tetragonal ordered Hf₀.₅Zr₀.₅B (P4/mmm) by DFT-LDA => lowest Γ-point phonon frequency excluding acoustic modes (imaginary reported as negative) 142.2 cm-1
ScRuRh2B (P4/mmm) by GGA-PBEsol => ρ0λ within the basal plane 15.33 10⁻¹⁶ Ω m², out-of-plane (c-axis) ρλ product 10.06 10⁻¹⁶ Ω m², ν_VRH 0.260, aggregate compressional wave velocity VP 6.628 km/s, transverse acoustic velocity vT in polycrystalline form 3.775 km/s, elastic-constant Debye temperature TD 524.9 K